Calculated properties

When Rh(CH2CHCH2)(CO)2 adsorbed on the Si-terminated (011) surface of MnP-type RhSi (axes b < a < c) with 12.6 H per nm² adsorbed beforehand (1.58 nm² cell) is calculated with rev-vdW-DF2 (remark: the layer rearranges into a higher form than its reference, and a lower one may exist), the adsorbate C–O bond length is 1.18 Å.